[PBE] Ga1 Ti2 (space group P6₃/mmc, No. 194), at 7.5 GPa: lowest optical phonon at the zone centre (negative if imaginary) = 97.27 cm⁻¹
[EAM (force field)] Co2 Fe3 Pt1 (space group P-3m1, No. 164): lowest optical phonon at the zone centre (negative if imaginary) = 120.8 cm⁻¹
[PBEsol] C1 N1 Nb1 Ti1 (space group P-6m2, No. 187): lowest optical phonon at the zone centre (negative if imaginary) = 253.4 cm⁻¹
[rVV10] Au2 Ge2 Te5 (space group P-3m1, No. 164): lowest optical phonon at the zone centre (negative if imaginary) = -44.71 cm⁻¹
[MACE-MPA-0 (machine-learned potential)] MgZn4S5 (space group I-4m2): lowest optical phonon at the zone centre (negative if imaginary) = 61.37 cm⁻¹
[PBEsol] KLiSnN2 (space group P-4m2), -1% biaxial strain in the (100) plane: lowest optical phonon at the zone centre (negative if imaginary) = 91.90 cm⁻¹
[PET-OMat-S (machine-learned potential)] cubic perovskite PbMoO3 (space group Pm-3m): lowest optical phonon at the zone centre (negative if imaginary) = -81.29 cm⁻¹
[PET-MAD-S 1.6 (machine-learned potential)] CaHgH3 (space group R3c): lowest optical phonon at the zone centre (negative if imaginary) = -369.2 cm⁻¹